First-principles data

F on O's site in amorphous InGaZnO4 of low density (5.24 g/cm³) (at an O site originally bonded to Ga at 1.86 Å, Ga at 1.90 Å, Zn at 2.03 Å, Zn at 2.27 Å) was studied in DFT (r2SCAN) (remark: a learned potential made the glass; not checked against measurements; one site in one model; includes a lasting rearrangement of the glass), where its Fermi level, counted upwards from the conduction band minimum, at which the ion takes two electrons and parts into a neutral O vacancy and a distant ion (charge +1) equals 0.68 eV.